{"formula": "Zr4IrGa", "sg": "I422", "case": "neutral zirconium vacancy, 24-atom supercell", "xc": "PBEsol", "DOS within ~0.4 eV of EF [states/eV per atom]": 1.082}
{"formula": "Co3Pd(0001) surface", "sg": "P63/mmc", "case": "8.2-Å-thick slab", "xc": "PBEsol", "surface energy per unit area [J m-2]": 2.3}
{"formula": "Mo4Ge3Si5", "sg": "P4mm", "case": "tantalum dopant on a molybdenum site (site 4 of 4), substituted fraction x = 1/16", "xc": "r2SCAN+D3(BJ)-ATM", "ΔE_sub [eV]": 0.2}
{"formula": "V2CoNi2Si4(11-20) surface", "sg": "P3m1", "case": "3.8-Å-thick slab", "xc": "PBEsol", "surface energy per unit area [J m-2]": 1.9}
{"formula": "CdHgSSe", "sg": "P3m1", "case": "tellurium dopant on a sulfur site (next to 4 Cd), substituted fraction x = 1/9", "xc": "r2SCAN+rVV10", "ΔE_sub [eV]": 0.7}
{"formula": "Sr2Pd3Au3Ga2", "sg": "C2/m", "xc": "SCAN", "DOS within ~0.4 eV of EF [states/eV per atom]": 0.371}
{"formula": "InAlS2", "sg": "C2", "xc": "WC", "remark": "doubtful: it includes the strain energy of another functional's geometry", "formation energy per atom [eV atom⁻¹]": -0.8}
{"formula": "ZrTa2NbN4", "sg": "P4mm", "xc": "PET-MAD-S 1.6 (machine-learned potential)", "G_Hill [GPa]": 86.00, "polycrystalline Young's modulus (Hill) [GPa]": 232.6, "elastic stiffness constant C11 [GPa]": 416.0, "elastic stiffness constant C12 [GPa]": 276.6, "elastic stiffness constant C13 [GPa]": 126.2, "elastic stiffness constant C33 [GPa]": 481.7}